Calculations on Ag3Au2 [I4/mmm] with SevenNet-l3i5 (machine-learned potential) (remark: without LO-TO splitting) yield an ω_max(Γ) of 147 cm^-1.
Calculations on TiZnPt10P2 [I4/mmm] with r2SCAN meta-GGA yield a volume per atom of 15.1 Å^3/atom.
With optB88-vdW+U, we obtain for ZnNa2SiTe4 [I-4] a computed lowest direct bandgap of 1.626 eV.
Measurements on unstrained ZrS2 (phase not stated) find a band gap of 1.68 eV (indirect). Calculations on ZrS2 (zirconium(IV) sulfide) [P6_3mc] (lattice parameters set to ZrSe2 values) with rVV10 yield a computed bandgap of 1.25 eV.
With MGGAC, we obtain for OsLiBr6 [R-3m] (at 1 gigapascals) a density of states N(E) averaged over approximately EF ± 0.2 eV of 0.989 states/eV per atom.
With DFT (PBEsol), we obtain for GaFeU [P-62m] a density of states N(E) averaged over approximately EF ± 0.2 eV of 1.641 states/eV per atom, a spin polarization P close to the Fermi level of 26.26 % and a largest local magnetic moment (spin contribution) of 0.580 Bohr magnetons.
With DFT (PBEsol), we obtain for SnCo4Nb8Sb3 [Cm] an enthalpy of formation of -0.13 eV/atom.
With HSE06+D3(BJ), we obtain for C10H10Br4 [P2_1/c] (at 6 gigapascals) a computed lowest direct bandgap of 3.633 eV.
With optB86b-vdW, we obtain for Zn2V6N [P4/mmm] (remark: doubtful: it includes the strain energy of another functional's geometry) an enthalpy of formation of -0.36 eV/atom.
Calculations on Al4CuRu [C2/m] with DFT (PBEsol) yield an enthalpy of formation of -0.36 eV/atom.
With r2SCAN meta-GGA, we obtain for Zr2La2SiO9 [C2/m] an enthalpy of formation of -3.65 eV/atom.
Calculations on NbGeO4 [Cmmm] with r2SCAN meta-GGA yield an a of 6.546 Å, a lattice constant b of 6.655 Å, a c lattice constant of 2.907 Å, a ρ_calc of 6.018 g/cm3, a mean nearest-neighbor separation of 1.913 Å and a minimum first-shell coordination distance d_min of Nb of 2.018 Å.
Calculations on AlSiTaO6 [P4_2nm] with mBJ yield an orientationally averaged effective hole mass (harmonic average) of 2.012 m0.
Calculations on Mn4Pd8MgGaBi2 [C2/m] with MACE-MPA-0 (machine-learned potential) yield a min. optical phonon freq. at Γ (imag. as negative) of 45.79 cm^-1.
Calculations on BiInCs2I6 [R-3] with HSE12s yield a computed bandgap of 1.23 eV.
With HSE06 hybrid DFT, we obtain for In2Ni4Au3 [C2/m] ((001) plane strained biaxially by +2%) a computed bandgap of 0.00 eV.